With DFT (r2SCAN), we obtain for a neutral vacant magnesium site (Va_Mg) (next to 4 Ag and 4 Mg) in cubic Mg2LaAg [F-43m, #216] (64-atom supercell) a mean outward shift of the defect site's first shell of neighbours of -0.571 Å and a largest shift of a host atom of 1.115 Å. Calculations on a neutral aluminum antisite on the germanium site (Al_Ge) in hexagonal Ca3ZnAl3Ge2 [P-62m, #189] (27-atom supercell) with DFT (r2SCAN) yield a mean outward shift of the defect site's first shell of neighbours of 0.016 Å and a largest shift of a host atom of 0.047 Å. With DFT (r2SCAN), we obtain for a neutral Ti vacancy (11-fold site) in Ti3Bi [C2] (32-atom cell) a mean outward shift of the defect site's first shell of neighbours of -0.002 Å and a largest shift of a host atom of 0.381 Å. Calculations on a neutral Ti vacancy in TiMnTe4 [P-3m1] (24-atom cell) with r2SCAN+rVV10 yield a mean outward shift of the defect site's first shell of neighbours of -0.029 Å and a largest shift of a host atom of 0.072 Å.